Relaxed structures from a DFT study of the reaction O-Ta(NMe2)4* + OH → O-Ta(NMe2)3(NMeCH2)* + H2O (hydrogen abstraction by a radical; following O-H* + Ta(NMe2)5 → O-Ta(NMe2)4* + HNMe2; the grafted Ta is bonded to one O of the surface) on α-cristobalite SiO2(101) with 4.9 single silanols per nm²

They can include metastable forms, forms that only their symmetry keeps from distorting, and reference structures, such as a clean host or a free molecule. Many lattices were held, and may come from another functional. Learned potentials proposed many of the starting structures, and made any amorphous part.

A slab (8 C, 38 H, 4 N, 64 O, 32 Si and 1 Ta atoms, net moment 1 μB), relaxed in r2SCAN+rVV10 with the first 40 atoms held:
147
Lattice="12.8567 0 0 -2.0524 12.6918 0 0 0 30" pbc="T T F"
H 7.08 2.814 6
H 3.353 5.987 6
H -0.375 9.16 6
H 8.755 12.333 6
H 1.73 0.184 6.474
H 10.859 3.357 6.474
H 7.132 6.53 6.474
H 3.405 9.703 6.474
O 5.86 1.102 7.332
O 2.133 4.275 7.332
O 11.262 7.448 7.332
O 7.535 10.621 7.332
Si 6.589 2.542 7.355
Si 2.862 5.715 7.355
Si -0.866 8.888 7.355
Si 8.264 12.061 7.355
Si 2.254 0.294 7.843
O 9.266 0.518 7.774
Si 11.383 3.467 7.843
O 5.539 3.691 7.774
Si 7.656 6.64 7.843
O 1.812 6.864 7.774
Si 3.929 9.813 7.843
O 10.942 10.037 7.774
O 0 2.816 7.898
O 9.129 5.989 7.898
O 5.402 9.162 7.898
O 1.675 12.335 7.898
Si 5.232 0.017 8.345
O 2.383 1.84 8.29
Si 1.505 3.19 8.345
O 11.512 5.013 8.29
Si 10.634 6.363 8.345
O 7.785 8.186 8.29
Si 6.907 9.536 8.345
O 4.058 11.358 8.29
O 7.806 2.577 8.414
O 4.078 5.75 8.414
O 0.351 8.923 8.414
O 9.48 12.096 8.414
Si 9.109 1.723 8.842
O 10.406 2.683 8.863
Si 5.375 4.886 8.859
O 6.678 5.845 8.867
Si 1.652 8.073 8.87
O 2.965 9.012 8.861
Si 10.776 11.237 8.851
O -0.778 12.193 8.865
O 5.303 0.663 9.813
O 1.52 3.827 9.828
O 10.645 6.997 9.83
O 6.911 10.147 9.837
O 8.948 1.14 10.338
O 10.526 10.66 10.337
O 5.174 4.285 10.35
O 1.463 7.601 10.41
O 1.747 11.648 11.126
Si 4.557 0.376 11.212
O 9.081 5.413 11.239
O -0.024 2.234 11.252
Si 0.84 3.608 11.268
Si 9.938 6.79 11.257
O 5.464 8.515 11.329
Si 6.233 9.94 11.281
O 3.53 1.604 11.456
O -0.122 4.865 11.593
O 8.96 8.034 11.579
O 5.224 11.167 11.569
Si 9.373 1.416 11.871
Si 5.579 4.477 11.908
Si 11.044 10.897 11.854
Si 1.868 7.855 11.97
O -0.352 10.28 12.044
O 10.819 0.801 12.232
O 9.486 2.993 12.197
O 7.073 3.93 12.203
O -1.715 12.474 12.191
O 5.63 6.046 12.275
O 3.325 7.211 12.258
O 5.699 0.427 12.373
Si 12.385 1.157 12.385
O 1.987 3.545 12.408
Si 8.619 4.343 12.371
O 11.072 6.76 12.411
Si 4.896 7.473 12.445
O 1.97 9.391 12.442
O 7.401 10.004 12.405
Si 1.148 10.82 12.427
Si 3.287 2.61 12.7
Si -0.414 5.964 12.746
Si 8.73 9.146 12.734
Si 5 12.3 12.698
O 8.275 0.668 12.787
O 4.557 3.626 12.842
O 9.99 10.148 12.846
O 0.794 7.024 12.869
O 1.254 11.741 13.705
O 8.889 4.994 13.848
H 3.086 0.713 13.895
O -0.169 1.785 13.865
O 5.206 8.06 13.936
O 2.966 1.713 14.016
H 0.767 1.728 14.123
H 9.819 4.991 14.12
H 6.145 8.204 14.129
O 4.874 11.589 14.149
O -0.742 5.198 14.155
O 8.388 8.404 14.155
H 7.968 12.057 14.24
H -0.35 4.324 14.273
H 8.741 7.513 14.272
H 5.764 1.52 14.68
H 3.255 9.448 14.986
H 2.306 11.615 14.973
C 7.797 11.892 15.307
H 7.438 10.867 15.437
H 1.564 9.576 15.496
H 6.396 2.898 15.594
H 10.361 1.639 15.676
C 5.777 1.995 15.669
N 8.863 0.165 15.82
C 2.595 9.824 15.77
H 8.748 12 15.837
C 9.332 1.413 15.941
H 4.743 2.285 15.889
N 2.737 11.292 15.887
Ta 4.902 12.084 16
H 5.036 9.007 16.165
H 8.661 2.202 16.256
N 6.296 1.083 16.685
H 2.839 9.348 16.722
H 0.82 11.38 16.784
H 3.828 0.18 16.898
C 1.827 11.783 16.936
H 6.588 8.953 17.012
C 5.543 9.29 17.087
N 5.497 10.728 17.306
H 5.076 8.746 17.92
H 2.189 11.477 17.923
C 6.305 1.639 18.02
H 6.929 2.542 18.068
H 7.39 10.792 18.241
H 5.287 1.918 18.326
C 6.354 11.121 18.413
H 6.369 12.206 18.538
H 6.689 0.913 18.74
H 6.005 10.671 19.352

A slab (8 C, 38 H, 4 N, 64 O, 32 Si and 1 Ta atoms, net moment 1 μB), relaxed in r2SCAN+rVV10 with the first 40 atoms held:
147
Lattice="12.8567 0 0 -2.0524 12.6918 0 0 0 30" pbc="T T F"
H 7.08 2.814 6
H 3.353 5.987 6
H -0.375 9.16 6
H 8.755 12.333 6
H 1.73 0.184 6.474
H 10.859 3.357 6.474
H 7.132 6.53 6.474
H 3.405 9.703 6.474
O 5.86 1.102 7.332
O 2.133 4.275 7.332
O 11.262 7.448 7.332
O 7.535 10.621 7.332
Si 6.589 2.542 7.355
Si 2.862 5.715 7.355
Si -0.866 8.888 7.355
Si 8.264 12.061 7.355
Si 2.254 0.294 7.843
O 9.266 0.518 7.774
Si 11.383 3.467 7.843
O 5.539 3.691 7.774
Si 7.656 6.64 7.843
O 1.812 6.864 7.774
Si 3.929 9.813 7.843
O 10.942 10.037 7.774
O 0 2.816 7.898
O 9.129 5.989 7.898
O 5.402 9.162 7.898
O 1.675 12.335 7.898
Si 5.232 0.017 8.345
O 2.383 1.84 8.29
Si 1.505 3.19 8.345
O 11.512 5.013 8.29
Si 10.634 6.363 8.345
O 7.785 8.186 8.29
Si 6.907 9.536 8.345
O 4.058 11.358 8.29
O 7.806 2.577 8.414
O 4.078 5.75 8.414
O 0.351 8.923 8.414
O 9.48 12.096 8.414
Si 9.109 1.722 8.845
O 10.408 2.681 8.864
Si 5.376 4.887 8.856
O 6.679 5.846 8.868
Si 1.652 8.07 8.863
O 2.959 9.018 8.864
Si 10.779 11.239 8.852
O -0.775 12.194 8.866
O 5.277 0.661 9.818
O 1.519 3.835 9.822
O 10.647 6.999 9.828
O 6.907 10.156 9.833
O 8.937 1.141 10.338
O 5.176 4.281 10.344
O 1.463 7.558 10.389
O 10.562 10.675 10.351
Si 4.57 0.398 11.238
O 0.006 2.212 11.24
O 9.107 5.4 11.246
O 1.727 11.677 11.179
Si 0.828 3.61 11.256
Si 9.945 6.788 11.261
O 5.456 8.528 11.318
Si 6.229 9.952 11.282
O 3.534 1.611 11.519
O -0.16 4.845 11.579
O 8.962 8.027 11.58
O 5.221 11.175 11.577
Si 9.365 1.4 11.875
Si 5.61 4.494 11.891
Si 1.895 7.777 11.941
Si 11.042 10.906 11.881
O -0.348 10.295 12.115
O 10.824 0.784 12.197
O 9.498 2.976 12.208
O 7.09 3.914 12.18
O 5.694 6.063 12.237
O 3.355 7.152 12.217
O -1.703 12.478 12.243
O 5.7 0.419 12.394
Si 12.378 1.162 12.384
O 1.986 3.595 12.387
Si 8.634 4.329 12.375
O 11.09 6.778 12.406
Si 4.921 7.467 12.43
O 1.998 9.332 12.376
O 7.405 10.001 12.396
Si 1.185 10.734 12.395
Si 3.289 2.686 12.703
Si -0.421 5.944 12.742
Si 8.725 9.136 12.738
O 8.273 0.655 12.79
O 4.566 3.68 12.836
O 9.989 10.139 12.848
Si 5 12.274 12.751
O 0.819 6.973 12.855
O -0.211 1.837 13.85
O 1.329 11.608 13.751
O 8.882 4.987 13.85
O 5.185 8.036 13.925
H 3.12 0.911 14.042
H 0.717 1.807 14.137
O 2.927 1.868 14.07
O -0.755 5.183 14.148
H 9.802 4.963 14.153
H 6.105 8.219 14.164
O 8.386 8.399 14.155
O 4.836 11.559 14.17
H 7.868 12.084 14.246
H -0.4 4.292 14.26
H 8.73 7.507 14.283
H 2.013 11.473 14.499
H 5.858 1.692 14.601
H 3.509 9.461 14.902
H 1.756 9.458 15.183
H 7.189 10.86 15.328
C 7.607 11.869 15.285
C 5.78 2.148 15.595
H 6.474 2.999 15.62
C 2.731 9.718 15.622
H 4.757 2.523 15.702
N 8.69 0.161 15.789
H 10.254 1.574 15.771
H 8.52 11.888 15.889
C 9.208 1.377 15.989
N 2.793 11.144 15.961
Ta 4.681 12.137 16.056
H 8.566 2.176 16.338
H 0.719 11.243 16.368
H 2.854 9.07 16.502
N 6.095 1.183 16.642
C 1.681 11.498 16.838
H 1.687 12.572 17.044
N 5.287 11.146 17.681
H 1.71 10.968 17.805
H 7.184 12.059 17.917
C 6.001 1.741 17.975
H 6.684 2.595 18.087
H 3.498 10.084 18.052
H 7.189 10.286 18.08
H 4.983 2.102 18.173
H 4.973 9.111 18.205
C 6.619 11.205 18.28
C 4.533 10.105 18.372
H 6.26 0.986 18.719
H 6.526 11.293 19.371
H 4.552 10.29 19.455

A slab (8 C, 38 H, 4 N, 64 O, 32 Si and 1 Ta atoms, net moment 1 μB), relaxed in r2SCAN+rVV10 with the first 40 atoms held:
147
Lattice="12.8567 0 0 -2.0524 12.6918 0 0 0 30" pbc="T T F"
H 7.08 2.814 6
H 3.353 5.987 6
H -0.375 9.16 6
H 8.755 12.333 6
H 1.73 0.184 6.474
H 10.859 3.357 6.474
H 7.132 6.53 6.474
H 3.405 9.703 6.474
O 5.86 1.102 7.332
O 2.133 4.275 7.332
O 11.262 7.448 7.332
O 7.535 10.621 7.332
Si 6.589 2.542 7.355
Si 2.862 5.715 7.355
Si -0.866 8.888 7.355
Si 8.264 12.061 7.355
Si 2.254 0.294 7.843
O 9.266 0.518 7.774
Si 11.383 3.467 7.843
O 5.539 3.691 7.774
Si 7.656 6.64 7.843
O 1.812 6.864 7.774
Si 3.929 9.813 7.843
O 10.942 10.037 7.774
O 0 2.816 7.898
O 9.129 5.989 7.898
O 5.402 9.162 7.898
O 1.675 12.335 7.898
Si 5.232 0.017 8.345
O 2.383 1.84 8.29
Si 1.505 3.19 8.345
O 11.512 5.013 8.29
Si 10.634 6.363 8.345
O 7.785 8.186 8.29
Si 6.907 9.536 8.345
O 4.058 11.358 8.29
O 7.806 2.577 8.414
O 4.078 5.75 8.414
O 0.351 8.923 8.414
O 9.48 12.096 8.414
Si 9.102 1.721 8.846
Si 5.377 4.888 8.849
O 10.41 2.672 8.867
O 6.679 5.846 8.866
Si 1.655 8.07 8.857
O 2.957 9.021 8.864
Si 10.778 11.24 8.859
O -0.775 12.194 8.865
O 5.258 0.653 9.826
O 1.522 3.808 9.835
O 10.665 6.987 9.836
O 6.941 10.17 9.823
O 8.861 1.163 10.336
O 5.176 4.274 10.328
O 1.489 7.53 10.375
O 10.572 10.69 10.366
O 9.189 5.322 11.236
O 1.701 11.719 11.239
Si 4.583 0.418 11.27
O 0.044 2.197 11.322
Si 0.874 3.588 11.291
Si 9.987 6.732 11.272
O 5.471 8.537 11.265
Si 6.256 9.953 11.264
O 5.249 11.175 11.549
O 3.579 1.649 11.578
O -0.124 4.826 11.601
O 8.979 7.946 11.612
Si 9.363 1.343 11.86
Si 5.662 4.508 11.854
Si 1.958 7.776 11.91
Si 11.047 10.887 11.906
O 10.825 0.68 12.013
O 7.129 3.88 12.1
O -0.337 10.273 12.121
O 5.794 6.083 12.157
O 3.416 7.147 12.2
O 9.532 2.906 12.269
O 2.044 9.336 12.308
O -1.718 12.444 12.334
O 5.733 0.405 12.405
Si 12.333 1.117 12.398
O 2.033 3.604 12.414
Si 8.668 4.268 12.359
O 11.131 6.713 12.424
Si 4.988 7.462 12.382
O 7.427 9.959 12.383
Si 1.194 10.713 12.412
Si -0.339 5.947 12.744
Si 8.735 9.084 12.741
O 8.313 0.593 12.821
Si 3.367 2.742 12.757
O 4.613 3.775 12.838
O 0.888 6.988 12.849
Si 5.017 12.24 12.753
O 10.008 10.073 12.851
O 8.849 4.964 13.831
O 1.334 11.492 13.825
O 12.438 1.716 13.904
O 5.283 8.016 13.879
H 12.41 2.672 14.021
H 6.211 8.176 14.108
O 4.832 11.447 14.128
H 2.992 1.063 14.166
O 3.187 2.011 14.188
H 9.708 4.832 14.248
O -0.542 5.18 14.181
O 8.377 8.353 14.161
H 8.682 7.442 14.261
H 7.964 12.1 14.32
H 1.99 11.277 14.544
H 3.384 9.188 14.611
H 0.122 5.349 14.854
H 1.673 9.242 15.1
H 5.146 0.935 15.222
C 7.789 11.874 15.376
C 2.711 9.352 15.453
H 7.572 10.807 15.463
H 10.001 1.645 15.799
H 8.706 12.094 15.933
N 6.664 12.67 15.887
C 9.003 1.277 16.022
H 5.641 2.362 16.134
N 2.935 10.665 16.05
Ta 4.816 11.648 16.082
C 5.261 1.336 16.234
H 2.87 8.542 16.183
H 8.221 1.967 16.312
H 4.868 8.62 16.398
H 4.258 1.382 16.681
H 0.973 10.671 16.847
N 6.159 0.506 17.017
H 6.494 8.391 17.044
C 5.534 8.904 17.21
C 2.015 10.816 17.173
N 5.737 10.345 17.258
H 2.101 11.808 17.619
H 7.742 10.168 17.91
H 2.211 10.071 17.963
H 5.116 8.527 18.155
C 6.804 10.67 18.191
H 6.988 11.745 18.22
C 6.426 1.005 18.346
H 6.839 2.023 18.314
H 7.142 0.359 18.86
H 5.503 1.039 18.942
H 6.542 10.331 19.203

A slab (8 C, 40 H, 4 N, 65 O, 32 Si and 1 Ta atoms, net moment 1 μB), relaxed in r2SCAN+rVV10 with the first 40 atoms held:
150
Lattice="12.8567 0 0 -2.0524 12.6918 0 0 0 30" pbc="T T F"
H 7.08 2.814 6
H 3.353 5.987 6
H -0.375 9.16 6
H 8.755 12.333 6
H 1.73 0.184 6.474
H 10.859 3.357 6.474
H 7.132 6.53 6.474
H 3.405 9.703 6.474
O 5.86 1.102 7.332
O 2.133 4.275 7.332
O 11.262 7.448 7.332
O 7.535 10.621 7.332
Si 6.589 2.542 7.355
Si 2.862 5.715 7.355
Si -0.866 8.888 7.355
Si 8.264 12.061 7.355
Si 2.254 0.294 7.843
O 9.266 0.518 7.774
Si 11.383 3.467 7.843
O 5.539 3.691 7.774
Si 7.656 6.64 7.843
O 1.812 6.864 7.774
Si 3.929 9.813 7.843
O 10.942 10.037 7.774
O 0 2.816 7.898
O 9.129 5.989 7.898
O 5.402 9.162 7.898
O 1.675 12.335 7.898
Si 5.232 0.017 8.345
O 2.383 1.84 8.29
Si 1.505 3.19 8.345
O 11.512 5.013 8.29
Si 10.634 6.363 8.345
O 7.785 8.186 8.29
Si 6.907 9.536 8.345
O 4.058 11.358 8.29
O 7.806 2.577 8.414
O 4.078 5.75 8.414
O 0.351 8.923 8.414
O 9.48 12.096 8.414
Si 9.107 1.721 8.849
O 10.408 2.678 8.865
Si 5.377 4.888 8.852
O 6.678 5.847 8.867
Si 1.652 8.069 8.862
O 2.958 9.018 8.865
Si 10.779 11.239 8.853
O -0.773 12.193 8.867
O 5.279 0.659 9.818
O 1.525 3.841 9.819
O 10.676 7.006 9.82
O 6.879 10.163 9.838
O 8.926 1.152 10.348
O 5.186 4.268 10.335
O 1.461 7.551 10.385
O 10.561 10.679 10.353
O 0.057 2.181 11.23
O 9.133 5.387 11.202
Si 9.963 6.78 11.241
O 1.772 11.672 11.22
Si 4.596 0.407 11.252
Si 0.846 3.597 11.255
O 5.434 8.556 11.337
Si 6.233 9.968 11.307
O 3.543 1.608 11.525
O 8.97 8.013 11.54
O -0.166 4.812 11.584
O 5.252 11.195 11.671
Si 9.387 1.403 11.879
Si 5.633 4.495 11.875
Si 1.901 7.747 11.937
Si 11.051 10.888 11.884
O -0.329 10.283 12.088
O 10.849 0.783 12.162
O 9.525 2.981 12.218
O 7.115 3.919 12.168
O 5.724 6.069 12.195
O 3.363 7.12 12.201
Si 8.661 4.336 12.348
O -1.692 12.454 12.275
O 5.73 0.471 12.396
Si 12.4 1.149 12.38
O 2.007 3.604 12.383
O 11.098 6.766 12.395
Si 4.924 7.454 12.417
O 2.011 9.299 12.389
O 7.431 9.975 12.399
Si 1.202 10.701 12.395
Si 3.31 2.695 12.701
Si -0.421 5.92 12.74
Si 8.744 9.097 12.725
O 8.32 0.679 12.838
O 4.587 3.692 12.826
O 10.016 10.093 12.845
Si 5.016 12.332 12.817
O 0.828 6.94 12.85
O -0.214 1.851 13.836
O 8.911 5.03 13.81
O 1.323 11.53 13.785
O 5.188 7.979 13.931
H 3.158 0.942 14.068
O 2.952 1.893 14.077
H 9.834 5.01 14.111
O -0.772 5.168 14.146
O 8.426 8.303 14.116
H 0.703 1.817 14.152
H 8.742 7.392 14.179
H 6.117 8.056 14.193
H -0.435 4.27 14.258
O 4.806 11.699 14.261
H 2.006 11.367 14.491
H 7.787 2.755 14.833
H 6.291 10.066 14.965
H 5.304 2.866 15.119
H 3.815 9.44 15.188
H 2.059 9.251 15.262
H 7.854 10.777 15.393
H 8.683 1.455 15.635
C 7.846 2.149 15.745
C 2.936 9.63 15.807
C 6.916 10.371 15.8
N 6.597 1.434 15.956
C 5.454 2.32 16.057
N 2.789 11.057 16.099
Ta 4.485 12.183 16.174
H 4.539 1.764 16.279
H 0.694 11.018 16.301
H 7.176 9.487 16.4
H 8.055 2.828 16.586
N 6.237 11.366 16.617
H 3.02 9.038 16.732
H 5.599 3.058 16.86
C 1.581 11.32 16.874
H 1.484 12.38 17.117
H 8.051 12.151 17.337
C 7.094 11.771 17.721
H 1.573 10.755 17.816
N 4.161 12.493 18.227
H 6.634 12.556 18.322
H 6.609 1.854 18.439
H 7.324 10.916 18.374
H 3.84 10.417 18.451
O 3.304 1.403 18.777
C 6.33 0.94 18.946
H 4.271 1.342 18.891
H 3.077 2.277 19.108
C 3.971 11.307 19.067
H 4.849 11.152 19.705
H 3.092 11.421 19.712
H 6.361 0.896 20.031

A slab (8 C, 38 H, 4 N, 64 O, 32 Si and 1 Ta atoms, net moment 1 μB), relaxed in r2SCAN+rVV10 with the first 40 atoms held:
147
Lattice="12.8567 0 0 -2.0524 12.6918 0 0 0 30" pbc="T T F"
H 7.08 2.814 6
H 3.353 5.987 6
H -0.375 9.16 6
H 8.755 12.333 6
H 1.73 0.184 6.474
H 10.859 3.357 6.474
H 7.132 6.53 6.474
H 3.405 9.703 6.474
O 5.86 1.102 7.332
O 2.133 4.275 7.332
O 11.262 7.448 7.332
O 7.535 10.621 7.332
Si 6.589 2.542 7.355
Si 2.862 5.715 7.355
Si -0.866 8.888 7.355
Si 8.264 12.061 7.355
Si 2.254 0.294 7.843
O 9.266 0.518 7.774
Si 11.383 3.467 7.843
O 5.539 3.691 7.774
Si 7.656 6.64 7.843
O 1.812 6.864 7.774
Si 3.929 9.813 7.843
O 10.942 10.037 7.774
O 0 2.816 7.898
O 9.129 5.989 7.898
O 5.402 9.162 7.898
O 1.675 12.335 7.898
Si 5.232 0.017 8.345
O 2.383 1.84 8.29
Si 1.505 3.19 8.345
O 11.512 5.013 8.29
Si 10.634 6.363 8.345
O 7.785 8.186 8.29
Si 6.907 9.536 8.345
O 4.058 11.358 8.29
O 7.806 2.577 8.414
O 4.078 5.75 8.414
O 0.351 8.923 8.414
O 9.48 12.096 8.414
Si 9.107 1.721 8.851
O 10.408 2.678 8.865
Si 5.377 4.888 8.852
O 6.678 5.847 8.867
Si 1.652 8.069 8.861
O 2.958 9.018 8.865
Si 10.778 11.239 8.852
O -0.774 12.192 8.867
O 5.283 0.659 9.818
O 1.524 3.839 9.82
O 10.676 7.002 9.822
O 6.886 10.158 9.838
O 5.184 4.27 10.335
O 10.554 10.676 10.35
O 8.927 1.153 10.351
O 1.46 7.55 10.384
Si 4.597 0.401 11.249
O 0.048 2.18 11.227
O 9.129 5.382 11.205
Si 9.96 6.775 11.241
O 1.768 11.669 11.204
Si 0.841 3.593 11.254
O 5.434 8.552 11.336
Si 6.235 9.964 11.305
O 3.544 1.603 11.522
O 8.969 8.009 11.538
O -0.166 4.811 11.585
O 5.255 11.195 11.653
Si 9.38 1.4 11.885
Si 5.626 4.496 11.875
Si 1.898 7.751 11.936
Si 11.047 10.884 11.879
O -0.332 10.279 12.073
O 10.844 0.784 12.172
O 9.516 2.978 12.226
O 7.107 3.918 12.17
O 5.717 6.069 12.2
O 3.358 7.122 12.201
O -1.698 12.45 12.267
O 5.726 0.456 12.399
Si 12.396 1.146 12.378
O 2.001 3.593 12.383
Si 8.652 4.334 12.352
O 11.094 6.76 12.398
Si 4.919 7.456 12.42
O 2.006 9.304 12.384
O 7.429 9.968 12.401
Si 1.196 10.706 12.386
Si 3.307 2.688 12.698
Si -0.421 5.92 12.74
Si 8.744 9.091 12.725
O 8.311 0.672 12.84
O 4.577 3.692 12.822
O 0.824 6.945 12.849
O 10.014 10.089 12.843
Si 5.014 12.315 12.815
O -0.202 1.845 13.834
O 8.901 5.031 13.813
O 1.309 11.548 13.767
O 5.176 7.984 13.933
H 3.142 0.922 14.041
H 0.721 1.817 14.132
O 2.954 1.877 14.073
H 9.821 5.006 14.12
O -0.763 5.166 14.148
O 8.434 8.294 14.114
H 8.731 7.375 14.166
H 6.1 8.087 14.199
O 4.812 11.653 14.247
H -0.427 4.267 14.254
H 1.982 11.39 14.497
H 5.539 2.812 14.942
H 6.375 10.111 14.912
H 8.046 2.66 14.952
H 3.708 9.448 15.079
H 1.955 9.266 15.235
H 7.915 10.744 15.513
C 2.86 9.639 15.738
H 8.81 1.336 15.848
C 6.939 10.334 15.813
C 7.991 2.059 15.868
C 5.584 2.297 15.909
N 6.707 1.383 15.956
H 4.639 1.764 16.047
N 2.737 11.069 16.038
Ta 4.495 12.139 16.165
H 0.645 11.072 16.29
H 7.135 9.401 16.36
H 8.137 2.736 16.724
H 5.661 3.06 16.697
H 2.984 9.042 16.655
N 6.217 11.281 16.653
C 1.554 11.328 16.851
H 1.496 12.383 17.129
H 7.992 11.959 17.554
H 1.55 10.73 17.773
C 7.002 11.575 17.843
N 4.094 12.436 18.201
H 6.358 1.816 18.446
H 3.828 10.346 18.379
H 7.172 10.668 18.441
H 6.518 12.325 18.468
C 6.159 0.871 18.932
C 3.905 11.23 19.014
H 2.999 11.305 19.625
H 4.76 11.091 19.684
H 6.008 0.832 20.006
